Calculations on a substitutional Bi impurity at the Al site (next to 6 Al and 8 Ru) in Ru₂Al₃ in I4/mmm, #139 (sublattice concentration 1/15) with HSE06 hybrid DFT yield a density of states within about 0.4 eV of the Fermi level of 0.178 states/eV per atom.
With DFT (PBEsol), we obtain for Ag substituting for In in CePd2In in P63/mmc (1 in 8) a lattice constant a of 4.591 Å, a lattice constant c of 8.866 Å, a mean distance from the doped site to its 6 nearest neighbours of 2.766 Å and a change in volume per atom of -0.502 %.
With DFT (PBEsol), we obtain for a (110) surface slab of PtAu₃ (roughly 8 Å in thickness, corresponding to a {100} face of the cubic parent) a density of states within about 0.2 eV of the Fermi level of 0.448 states/eV per atom.
Calculations on Ta2MoN3 in P-62m with HSE06 hybrid DFT yield a density of states within about 0.2 eV of the Fermi level of 0.529 states/eV per atom.